{"formula": "trigonal Ta2Nb3C2N3", "sg": "P3m1", "case": "neutral missing Nb atom (site 2 of 3), 40 atoms per supercell, pure elements as reference", "xc": "DFT-PBEsol", "E_form [eV]": 4.31}